We ran r2SCAN+rVV10 on tetragonal Ba2Nb5O9(001)/zinc-blende BeTe(110) and found that its smallest cross-interface atomic separation is 3.56 Å and its interfacial dipole shift is -1.21 eV.
We ran r2SCAN+rVV10 on cubic TiN(100)/chalcopyrite CuAlTe2(001) and found that its smallest cross-interface atomic separation is 2.98 Å and its interfacial dipole shift is -2.09 eV.
We ran r2SCAN+rVV10 on cubic NbC(100)/monoclinic AlNbO4(110) and found that its smallest cross-interface atomic separation is 2.22 Å and its interfacial dipole shift is -0.887 eV.
We ran r2SCAN+rVV10 on cubic FeCo(110)/SiO2(100) (P41212) and found that its smallest cross-interface atomic separation is 1.96 Å.
We ran r2SCAN+rVV10 on B2 HoRh(110)/rhombohedral TlBiTe2(10-14) and found that its smallest cross-interface atomic separation is 2.63 Å and its interfacial dipole shift is -0.612 eV.
We ran r2SCAN+rVV10 on tetragonal TiAl3(101)/rhombohedral GeTe(11-20) and found that its smallest cross-interface atomic separation is 2.46 Å and its interfacial dipole shift is 0.0414 eV.
When tetragonal WSi2(101)/pyrochlore La2Zr2O7(110) is calculated with r2SCAN+rVV10, the smallest cross-interface atomic separation is 1.72 Å and the interfacial dipole shift is 2.34 eV.
We ran r2SCAN+rVV10 on bcc Ta(110)/palmierite-type Ba3V2O8(01-12) and found that its smallest cross-interface atomic separation is 2.02 Å and its interfacial dipole shift is 2.63 eV.
When γ-AgI(110)/cubic Si(111), coincidence cell 4 is calculated with r2SCAN+rVV10, the smallest cross-interface atomic separation is 2.38 Å.
When Im-3m Nb(110) on Cmcm BaZnOS(010) is calculated with r2SCAN+rVV10, the smallest cross-interface atomic separation is 2.42 Å and the interfacial dipole shift is 1.35 eV.
We ran r2SCAN+rVV10 on hexagonal WC(10-10)/hexagonal NaO(10-10) and found that its smallest cross-interface atomic separation is 1.39 Å and its interfacial dipole shift is 2.49 eV.
We ran r2SCAN+rVV10 on Fm-3m Au(100) on P-43m Cu3TaTe4(110), fit 4 and found that its smallest cross-interface atomic separation is 2.54 Å and its interfacial dipole shift is 0.978 eV.